Calculated properties

PBEsol+SOC gives Cs₂RuI₆ (Fm3̄m, No. 225) a largest single-site spin moment (m_max) of 1.201 Bohr magnetons and a magnitude of the largest atomic orbital magnetic moment of 0.302 Bohr magnetons. r2SCAN+rVV10 predicts that osmium(IV) chloride (OsCl₄) (Cmmm, No. 65) has a largest single-site spin moment (m_max) of 1.421 Bohr magnetons.